Calculated properties

Calculations on 4H-SiC (No. 186) (relaxed from P63mc) with vdW-DF-C09 yield an energy relative to the R3m phase of 0.57 meV atom⁻¹.